Simulation summary

At the r2SCAN level, LuCo3CuC (P6/mmm) shows an electronic density of states near the Fermi level (within about 0.4 eV) of 0.838 states/eV per atom.